First-principles data

| Crystal | Space group | Case | Theory | Remark | Result |
|---|---|---|---|---|---|
| hafnium zirconium carbide Hf3ZrC4 | P4/mmm | (110)-oriented surface, thickness t = 9.2 Å | SevenNet-l3i5 (machine-learned potential) | - | surface energy per unit area 1.8 J m⁻² |
| Ga2PSb | I-42d | - | GGA-PBEsol | - | mean atomic volume 24 Å³ per atom |
| MgAg2InF7 weberite | - | point defect Ti_{In}, on 1 of 4 sublattice sites | r²SCAN | doubtful: the moment doesn't fit the electron count, so bands are partly filled on this k-mesh | total magnetic moment per cell 0.889 μ_B; max. atomic spin moment m_s 0.636 μ_B |
| SnSi7C8 | C2 | neutral C interstitial, 48-atom cell, from the pure elements | r²SCAN | - | ΔE_f 5.7 eV |